DFT results

Crystal  Space group  Case  Theory  Result
tetragonal ThSbTe  P4/nmm, no. 129  -  PBEsol  average DOS within approximately ±0.4 eV of the Fermi level 0.537 states/eV per atom
monoclinic Nb$_5$C$_2$N$_3$  Cm, no. 8  -  r2SCAN+D3(BJ)  average DOS within approximately ±0.4 eV of the Fermi level 0.423 states/eV per atom
Zr2Al  I4/mcm  neutral Al vacancy, 24-atom cell  PBE  average DOS within approximately ±0.4 eV of the Fermi level 1.095 states/eV per atom
hexagonal PdRuSi  P$\bar{6}$2m, no. 189  -  PBEsol  average DOS within approximately ±0.4 eV of the Fermi level 0.810 states/eV per atom; DOS spin polarization near E$_F$ -1.90 %; maximum local spin moment 0.178 μB